Simulation summary

Compound	Space group	Case	Functional	Remark	Result
hexagonal TiCrC (titanium chromium carbide)	P-62m	(0001) facet, Cr₃C₂-terminated, with Ti₃C beneath	DFT-r2SCAN	-	workfunction 3.60 eV
Ga0.622Al0.378Sb	F-43m	random alloy	DFT-HSE06	-	calculated Eg (with SOC) 1.11 eV; calculated minimum direct band gap 1.33 eV; calculated bowing parameter b of the energy gap 0.29 eV
zircon-type HoVO₄	-	(100) facet, O-terminated, with HoVO₂ beneath, from the bulk band edges	DFT-r2SCAN	4f levels left out	conduction band minimum below the vacuum level 4.69 eV
chalcopyrite CdSiAs2	I-42d	(101) surface, ending in half a plane of As over Cd, from the bulk band edges	DFT-HSE06	-	ionization potential 4.88 eV
SrRhSb	P21/c	(001) surface, ending in Rh over Sr	r2SCAN+rVV10	-	workfunction 3.27 eV
2H-AlN	-	pair made of Sc at the Al position and a vacancy on the N sublattice (ScAl–VN)	DFT-r2SCAN	at or just beyond a band edge in HSE06	triple acceptor level (−2/−3) above Ev 5.20 eV
tetragonal MgGa₂SiN₄	I-42m	Li at the Mg position (LiMg)	r2SCAN with HSE06 band edges	further charges may be stable	number of unpaired electrons in the 0 charge state 1; number of unpaired electrons in the -1 charge state 0.00
orthorhombic CuNbS₃ (copper niobium sulfide)	Pnma	vacancy on the S sublattice (VS), Wyckoff position 4c at (0.42, 0.25, 0.67)	DFT-HSE06	further charges may be stable	double donor level (+2/+1) above Ev 0.75 eV; double donor level (+2/+1) below Ec 0.27 eV
monoclinic HfZrO₄ (hafnium zirconium oxide)	Pc	pair made of Mg at the Hf position and Ti at the Hf position (MgHf–TiHf), compositionally ordered alloy	DFT-r2SCAN	-	metastable acceptor ionization energy (0/−1) 0.26 eV; metastable double acceptor level (−1/−2) above Ev 0.37 eV
ZrO2	P21/c	Mg migration by the interstitial mechanism, monoclinic, charge +2	DFT-r2SCAN	-	migration barrier for 3D percolation 2.53 eV
triclinic MnAl₂(PO₄)₂(OH)₂·8H₂O	P-1	(10-3) facet, terminated by 2 O, with O₂H₆ beneath, from the bulk band edges	r2SCAN+U	-	ionization potential 6.16 eV
orthorhombic Sr₃Pd₂Ag₂Ge₄ (strontium palladium silver germanide)	Immm	(100) facet, Sr₃Pd₂Ag₂Ge₄-terminated, with Sr₃Pd₂Ag₂Ge₄ beneath	DFT-r2SCAN	-	mean in-plane tensile surface stress 0.3 N/m
two-layer pseudowollastonite (CaSiO₃)	C2/c	(11-1) facet, O-terminated, with SiO, O and Ca beneath, from the bulk band edges	DFT-HSE06	-	ionization potential 8.12 eV
tetragonal La₁₀Se₁₉ (lanthanum selenide)	P4₂/n	I at the Se position (ISe), at (0.25, 0.25, 0.25) on Wyckoff site 2a, growth optimized to form this defect	r2SCAN+rVV10 with HSE06 band edges	-	E_form (EF at midgap) 0.85 eV
Bi2Ti2O7	C2/m	Pb on Bi's site	DFT-HSE06	-	transition level (+1/−1) above Ev 1.13 eV; transition level (+1/−1) below Ec 2.72 eV
yavapaiite-type BaSn(PO₄)₂	-	Sb at the Sn position (SbSn)	DD-RSH-CAM	-	transition level (+1/−1) above Ev 5.88 eV; transition level (+1/−1) below Ec 2.63 eV
rhombohedral Ba₂ZnTeO₆	R-3m	(0001) facet, terminated by half a layer of Zn, with BaO₃ beneath, from the bulk band edges	DFT-HSE06	-	ionization potential 4.66 eV
Sc2S2BrCl	Pmm2	-	r2SCAN+rVV10	-	V/N 24.1 Å^3/atom
monoclinic K₂TeI₆	P2₁/c	H at an interstitial site (Hᵢ)	r2SCAN+rVV10 with HSE06 band edges	-	donor level (+1/0) above Ev 1.19 eV; donor ionization energy (+1/0) 0.98 eV; acceptor ionization energy (0/−1) 1.47 eV; acceptor level (0/−1) below Ec 0.70 eV
monoclinic Al₂Se₃ (aluminum selenide)	Cc	Al interstitial (Alᵢ)	DD-RSH-CAM	further charges may be stable	transition level (+3/+1) above Ev 1.61 eV; transition level (+3/+1) below Ec 1.88 eV; transition level (+1/−1) above Ev 2.80 eV; transition level (+1/−1) below Ec 0.69 eV; transition level (−1/−3) above Ev 3.05 eV; transition level (−1/−3) below Ec 0.44 eV
kyanite (Al₂SiO₅)	-	vacancy on the O sublattice (VO), on the 2i (0.44, 0.72, 0.94) site	DD-RSH-CAM	further charges may be stable	double donor level (+2/+1) above Ev 4.35 eV; double donor level (+2/+1) below Ec 5.65 eV; donor level (+1/0) above Ev 4.93 eV; donor ionization energy (+1/0) 5.06 eV
norsethite BaMg(CO₃)₂	R-3c	Li at the Mg position (LiMg)	DD-RSH-CAM	further charges may be stable	acceptor ionization energy (0/−1) 2.04 eV; acceptor level (0/−1) below Ec 7.03 eV
trigonal InGeTe₃	P-31m	(10-11) facet, Te-terminated, with In beneath	r2SCAN+rVV10	-	perpendicular relaxation of the outermost tellurium atoms away from the slab's central plane -0.03 angstrom
tetragonal Ag₂InGaTe₄ (silver indium gallium telluride)	I-4	Si at the Ga position (SiGa)	r2SCAN+rVV10 with HSE06 band edges	-	donor level (+1/0) above Ev 1.12 eV; donor ionization energy (+1/0) 0.01 eV